Computed values

the gas-phase reaction Sn(NEt2)4 → Sn(NHEt)(NEt2)3 + C2H4 | ωB97M(2)//PBE0-D3(BJ) (remark: not checked against measurements) | 298 K reaction enthalpy 74.8 kJ/mol
pristine TiN(100), tricarbonyl(trimethylenemethane)ruthenium adsorbed on a full inhibitor layer of trichloro(propyl)silane (bound by Si(nPr)Cl3 → SiC3H7Cl2* + Cl*; 1.7 per nm²), less one molecule per cell,, A = 1.78 nm² per cell | transition-state theory on optB88-vdW//r²SCAN+rVV10 (remark: not checked against measurements; its electronic state is in doubt; with estimated vibrations) | Arrhenius activation energy for molecular desorption (250 °C) 1.32 eV | decadic logarithm of the molecular desorption rate constant in s⁻¹ at 150 °C 3.6 | decadic logarithm of the molecular desorption rate constant in s⁻¹ at 250 °C 6.6 | decadic logarithm of the molecular desorption rate constant in s⁻¹ at 350 °C 8.7
amorphous InGaZnO4 with 6.9 OH groups/nm², Cl atom (in Cl5Si2; bonded to Si; one of 5 alike) of the adsorbed product of the step O-H* + Si2Cl6 → O-Si(SiCl3)Cl2* + HCl (SiCl3 = trichlorosilyl), coverage 0.86 × 10¹⁴ cm⁻² | r²SCAN+rVV10 (remark: one small patch, and a learned potential made the glass; the surface is metastable, as it has a lower form; the product may have lower forms) | internuclear distance of the chlorine-silicon bond 2.04 Å | vertical offset Δz from the highest non-H atom of the pre-adsorption surface 1.7 Å
α-quartz silicon dioxide (space group P3221), F-for-O substitution next to an O vacancy, charge 0, spin 1/2, about C1 symmetry, nucleus: O with 2 Si at 1.62 to 1.65 Å, 1.65 Å from the atom with the most spin, the higher in isotropic coupling's size of 2 such | HSE | integrated p spin density inside the atomic PAW sphere 0.039 electrons